{"compound": "gas-phase dissociative ionization e⁻ + ZnMe(NEtMe) → ZnMe + NEtMe⁺ (rearranged) + 2 e⁻", "method": "CCSD(T)//ωB97X-D3(BJ)", "remark": "not checked against measurements", "thermodynamic threshold energy at 0 K [eV]": 8.48}
{"compound": "hydroxylated m-HfO2(-111) with terminal and bridging OH coverages of 2.3 and 2.3 nm⁻²", "system": "C atom (bonded to 3 H and N; one of 2 alike) of intact adsorbed HNMe2, adsorbed at an areal density of 0.76/nm²", "method": "r2SCAN ΔSCF on r2SCAN+rVV10 geometries", "remark": "not checked against measurements", "core-level C 1s binding-energy shift (relative to C bonded to 3 H and N in gaseous HNMe2) [eV]": -0.79, "initial-state part of the C 1s shift (relative to C bonded to 3 H and N in gaseous HNMe2) [eV]": 0.58, "final-state (screening) part of the C 1s shift (relative to C bonded to 3 H and N in gaseous HNMe2) [eV]": -1.37}
{"compound": "model SiOCH: methylated a-SiO2, 2.8 Si-CH3 nm⁻², 1.4 OH nm⁻²", "system": "reaction AcOH → OAc* + H* (by O-H scission, opening one of the surface's Si-O bonds; AcOH = acetic acid), lateral cell area: 1.45 nm²", "method": "ωB97M-V//r2SCAN+rVV10", "remark": "r2SCAN+rVV10 missed its lab check on barriers; one patch of a glass that a learned potential made; the slab may have a lower form", "energy of the transition state with respect to the separated reactants [eV]": 0.75}
{"compound": "ZnSe (zinc selenide)", "space_group": "F-43m", "system": "interstitial-type Frank partial dislocation, 1/3⟨111⟩ partial dislocation, line along ⟨110⟩, fault in the (111) plane, core configuration of lowest energy found, periodic dipoles with 20 Å between cores", "method": "dielectric-dependent r2SCAN hybrid on r2SCAN geometries", "remark": "the same calculation in HSE06 missed its lab check", "highest occupied level relative to the bulk VBM, over both cores (bulk band gap 2.83 eV) [eV]": 0.63, "LUMO energy above the bulk valence-band edge, both cores considered, with a bulk bandgap of 2.83 eV [eV]": 2.59}
{"compound": "SiH2I2(ads) → SiH2I(ads) + I(ads) on Si-terminated RhSi(011) (MnP type, axes b < a < c)", "method": "rev-vdW-DF2", "remark": "it probably has a faster way to split", "transition-state Si–I bond length for the bond being broken [angstrom]": 2.59, "magnitude of the imaginary frequency at the transition state in the rigid-slab approximation [1/cm]": 167, "net atomic Bader charges summed over the adsorbate in the transition state [e]": 0.07, "zero-point energy correction to the forward activation energy [eV]": -0.01}
{"compound": "etch reaction of Si(OH)3-SiH3 with NH4⁺/F⁻ (silicon cluster model, Si-Si bond breaking, aqueous)", "system": "3 more waters included explicitly, 1 mol dm⁻³ etchant with its components already associated, proceeds associatively", "method": "ωB97M-V/SMD//B3LYP-D4", "remark": "this method missed its lab check", "electronic energy of the post-reactive complex measured from the reactants at infinite separation [kJ mol⁻¹]": -145.2}
{"compound": "the reaction MoI3* → MoI2* + I* on Si-terminated Mo3Si(110)", "method": "rev-vdW-DF2", "remark": "this method puts whole depositions too far uphill", "ΔE_rxn (species adsorbed separately) [eV]": 0.12}
{"compound": "Al2O3-on-GaN heterostructure with (0001) substrate orientation", "system": "N atom (bonded to 1 H at 1.02 Å and 3 Ga at 1.95 Å; 1.1 Å into the GaN from the interface at the N face (000-1) of GaN) in a stack", "method": "HSE", "remark": "one small model of the interface; the glass has partly ordered", "q_IAO(N) in the ground state [e]": -0.82}
{"compound": "RuAl (ruthenium aluminide)", "space_group": "Pm-3m", "system": "manganese on a ruthenium site at an antiphase domain boundary lying on (112), shift vector 1/2[11-1], laterally offset from the ideal fault structure", "method": "r²SCAN", "remark": "not checked against measurements", "E_seg at the site nearest the fault plane, negative for binding [eV]": -0.192}
{"compound": "surface decomposition of CH3CH2CH2CH* to CH3CH2CH2C* + H* on the Si termination of tetragonal-phase WSi2(112)", "method": "optB88-vdW//rev-vdW-DF2", "remark": "not checked against measurements", "ΔE_rxn (species adsorbed separately) [eV]": -0.40}
{"compound": "monoclinic zirconia", "system": "Zr_{i} defect, charge +1, spin 1/2, about C1 symmetry, nucleus: Zr with 7 O at 2.13 to 2.44 Å and 2 Zr at 2.57 to 2.76 Å, part of the defect and with the most spin", "method": "PBEsol on HSE06 geometries", "remark": "hardly checked against measurements for such a metal; much of the isotropic part may be the PAW potential's error; the isotropic part is numerically unsure by about 3 MHz; the orbital term is left out, and may be large; the isotropic part lacks core polarization", "isotropic ⁹¹Zr HFCC [MHz]": -24.7}
{"compound": "short-circuited SrRuO3/KNbO3/SrRuO3 (001) capacitor with a tetragonal P4mm film and RuO2-terminated electrodes", "system": "ferroelectric thickness 17 cation layers, KO terminal planes, cubic perovskite SrRuO3 contacts strained to match the film, ideally abrupt interfaces, one domain", "method": "r2SCAN+rVV10", "remark": "not checked against measurements; sensitive to spin", "D at the film center [μC/cm2]": 25.3}
{"compound": "Si0.5Ge0.5(100)-(2×1), one Cl on each dimer atom, with 6.5 Cl nm⁻² subsequently substituted by F", "system": "removal of one surface atom as SiF3(g), lateral cell area of 1.23 nm²", "method": "rev-vdW-DF2//r2SCAN+rVV10", "remark": "not checked against measurements; a rebuilt layer, which a real surface needn't reach; an upper bound; one random arrangement of the alloy", "minimum removal energy over the sites sampled, any ligands coming from the surface [eV]": 2.90}
{"compound": "the gas-phase dissociative electron attachment e⁻ + SiCl2(OH) → SiCl(OH)⁻ + Cl", "method": "CCSD(T)//ωB97X-D3(BJ)", "remark": "not checked against measurements", "thermodynamic threshold energy at 0 K [eV]": 2.24}
{"compound": "vapor-phase ligand metathesis of SiF4 with BH3 giving SiHF3 and BH2F", "method": "ωB97X-D3(BJ)", "d(Si-F) for the reacting bond of reactant 1 [angstrom]": 1.57, "Mayer bond order of the reacting Si-F bond in the first reactant": 1.20, "Hirshfeld charge of Si in the first reactant [e]": 0.69, "reacting B-H bond distance in reactant 2 [angstrom]": 1.20, "Mayer bond order of the reacting B-H bond in the second reactant": 0.98, "Hirshfeld atomic charge q(B) in the second reactant [e]": 0.18}
{"compound": "first transition state in the aqueous cleavage of the Si-O bond of Si(CH3)(OH)2-OSiH3 (a cluster model of a low-k organosilicate) by OH⁻", "system": "3 further explicit waters, etchant at 1 mol/L, associative path; at this point: Si-O forms", "method": "ωB97M-V/SMD//B3LYP-D4", "Si-O WBO (bond to leaving group)": 0.62, "intrinsic atomic orbital (IAO) charge on the Si center [e]": 1.78, "intrinsic atomic orbital (IAO) charge of the departing oxygen [e]": -1.03, "forming-bond Si–O Wiberg index": 0.23}
{"compound": "reaction Co(acac)2(g) + 2 SiH3Cl(g) → CoSi2(s) + 3 C2H2(g) + 4 CO(g) + 6 H2(g) + 2 HCl(g)", "system": "acac: acetylacetonate", "method": "optB88-vdW//rev-vdW-DF2", "remark": "this method missed its lab check, putting depositions too far uphill", "electronic energy of reaction [eV]": 12.96, "reaction Gibbs energy at 200 °C with all gaseous species at partial pressures of 1 bar [eV]": 3.47, "reaction Gibbs energy at 300 °C with all gaseous species at partial pressures of 1 bar [eV]": 1.80, "reaction Gibbs energy at 400 °C with all gaseous species at partial pressures of 1 bar [eV]": 0.12}
{"compound": "HF adsorbed on bare WC(0001), ending in W", "system": "coverage 1.14 per nm², intact", "method": "r2SCAN+rVV10", "remark": "this method missed its lab check", "adsorbate binding energy E_b (more negative = stronger binding) [eV]": -0.44}
{"compound": "non-crystalline SiCN hydrogenated to 39 at.% H (cell formula Si36N22C28H54)", "system": "reaction Si-N + CH3OH → Si-OCH3 + H-N of one molecule with one Si-N bond, one site selected for a low-lying product, d(Si–N) = 1.79 Å, ∠Si–N–Si = 112° and 127° involving this bond, attacked Si with 4 N neighbors, leaving N with 3 Si", "method": "transition-state theory on r2SCAN+rVV10", "remark": "not checked against measurements; the glass is a bond-switching model; may be several orders of magnitude too high; no tunnelling or back reaction", "log10 of the reaction rate constant k in s⁻¹ at 25 °C, starting from the molecular precursor state beside the bond": -52.2, "base-10 logarithm of the per-bond reaction rate in s⁻¹ under equilibrium with the gas phase (p = 1 bar, T = 25 °C)": -52.3}
{"compound": "gas-phase reaction SiBrCl3 → SiCl3 + Br", "method": "a collision-limit estimate on ωB97M-V//PBE0-D3(BJ) with Lindemann falloff", "remark": "not checked against measurements", "log k upper limit (base 10, k in s⁻¹) at 300 °C and 100 Pa N2": -18.3}
{"compound": "ligand-loss step Ir(cyclo[CCHCHCHCH])(ad) → cyclo[CCHCHCHCH](ad) + Ir(ad) on the Al/Ir-terminated (110) facet of IrAl", "method": "optB88-vdW//rev-vdW-DF2", "remark": "this method puts whole depositions too far uphill", "ΔE_rxn (species adsorbed separately) [eV]": 1.07}
{"compound": "H at the asymmetric 31° grain boundary (-5 -3 4)/(-3 2 1) in θ-CuAl2", "system": "lowest-energy structure located, 3.63 solutes per nm²", "method": "GGA-PBEsol", "remark": "not checked against measurements", "mean segregation energy E_seg per solute atom referenced to the lowest-energy site in bulk CuAl2 (negative = favorable) [eV]": -0.17}
{"compound": "C-type scandium oxide", "system": "F_{O}-H_{i} associate, charge 0, atom: Sc with 1 H at 1.97 Å, 5 O at 2.05 to 2.20 Å and 1 F at 2.47 Å, 2.0 Å from the defect", "method": "r2SCAN ΔSCF", "remark": "such values missed their lab check, which had only other elements", "ΔE_B(Sc 2p) relative to the same site in the perfect lattice [eV]": -0.27, "Sc 2p BE shift referenced to the mean over Sc sites in the pristine host [eV]": -0.30, "Sc 2p initial-state CLS vs. the equivalent site in defect-free bulk [eV]": -0.06, "screening contribution to the Sc 2p binding-energy shift with respect to the corresponding site in the pristine crystal [eV]": -0.21}
{"compound": "reactant complex of the gas-phase protolysis Ir(EtCp)(cod) + HCl → Ir(cod)Cl + EtCpH", "system": "singlet; EtCpH: 1-ethylcyclopentadiene, cod: 1,5-cyclooctadiene", "method": "ωB97X-D3(BJ)", "H-C bond distance (bond that forms during the reaction) [angstrom]": 2.79, "H-C MBO (bond formed on reaction)": 0.00}
{"compound": "gas-phase reaction Al(CH3)3 + Si(OH)(OSiH3)3 → Al(CH3)2(OH) + Si(CH3)(OSiH3)3", "system": "second reactant: a molecular model of a lone silanol; surface modeled: silica", "method": "transition-state theory with Eckart tunneling on PW6B95-D3(BJ)//ωB97X-D3(BJ)", "remark": "not checked against measurements", "log10(k_∞/cm³ molecule⁻¹ s⁻¹) at 100 °C": -19.2, "log10(k_∞/cm³ molecule⁻¹ s⁻¹) at 200 °C": -18.6, "log10(k_∞/cm³ molecule⁻¹ s⁻¹) at 300 °C": -18.2, "log10(k_∞/cm³ molecule⁻¹ s⁻¹) at 400 °C": -17.9}
{"compound": "a-Al2O3-coated a-In3GaZn2O8", "system": "Zn atom (bonded to 3 O at 1.88 to 2.21 Å and 1 N at 1.98 Å; bonded to the added N; 0.2 Å into the amorphous In3GaZn2O8 from the interface) at an O vacancy with added NH (charge 0; 1.1 Å into the amorphous In3GaZn2O8 from the interface) in a stack", "method": "r2SCAN ΔSCF on HSE06 geometries", "remark": "atoms' shifts narrowly missed their lab check; one small model of the interface", "ΔE_B(Zn 2p) referenced to the average line position inside the a-In3GaZn2O8 layer without the defect [eV]": 0.03}
{"compound": "hydroxylated anatase TiO2(001) surface (4.7 terminal OH/nm²)", "system": "surface O atom (bonded to 3 Ti; 3.5 Å below the surface's top heavy atom)", "method": "PBEsol ΔSCF on r2SCAN+rVV10 geometries", "remark": "the real surface's full reconstruction is left out", "oxygen 1s ionisation energy referred to the vacuum level and calibrated against one measured line [eV]": 535.67}
{"compound": "Al,W-codoped polar orthorhombic Hf0.5Zr0.5O2 (Pca2₁) with 6.25% Al and 3.12% W on the cation sites", "system": "at zero stress, single quasirandom Zr15Hf14Al2WO64 supercell without domain walls, tensor axes: 1 long axis, 3 along P (P = 0 in fluorite)", "method": "r²SCAN", "remark": "not checked against measurements", "film piezoelectric modulus d33,f under substrate clamping, along c [pm/V]": -5.50}
{"compound": "gas-phase dissociative ionization e⁻ + TiCpH2 → TiCpH + H⁺ + 2 e⁻", "method": "B2GP-PLYP-D3(BJ)//ωB97X-D3(BJ)", "remark": "not checked against measurements", "thermodynamic threshold energy at 0 K [eV]": 15.95}
{"compound": "rupture of the Si–N linkage of Si(NH2)2(OH)-NHSiH3, a molecular model of silicon nitride, by HF together with HCl in aqueous medium", "system": "3 more waters included explicitly, 1 mol dm⁻³ etchant with its components already associated, proceeds associatively", "method": "r2SCAN-D4/SMD//B3LYP-D4", "remark": "this method missed its lab check", "ΔG_RC relative to isolated reactants (T = 25 °C) [kJ mol⁻¹]": -28.6, "Gibbs free energy of the first transition state (Si-F bond formation) relative to the separated reactants at 25 °C [kJ mol⁻¹]": -14.7, "Gibbs free energy of the first intermediate (adduct) relative to the separated reactants at 25 °C [kJ mol⁻¹]": -104.7, "G(INT2, adduct) − G(separated reactants) at 25 °C [kJ mol⁻¹]": -92.5, "relative Gibbs energy of intermediate 3 (adduct, 25 °C, separated reactants = 0) [kJ mol⁻¹]": -78.4, "ΔG‡ of TS4 measured from the separated reactants at 25 °C (step with 2 H transfers) [kJ mol⁻¹]": -74.5}
{"compound": "α-In2Se3-like monolayer Ga2Se3", "system": "in a form with sixfold metals and the middle anion moved along a lattice vector, on the polar form's lattice", "method": "LDA", "remark": "not checked against measurements; the gap closes away from the polar form, so it's sensitive to the k-mesh", "relative energy with respect to the polar structure [meV per 5-atom cell]": 92.08}
{"compound": "AbA BcB CaC AbA homostructure of 4 WSe2 monolayers", "system": "planes listed from the bottom, A/B/C for anions, vertical displacement field given as D/ε0, positive values point upward, atomic coordinates frozen", "method": "LDA", "remark": "not checked against measurements", "α_zz/ε_0 (out-of-plane electronic polarizability per area, from the slope of potential step vs. field) [angstrom]": 22.50}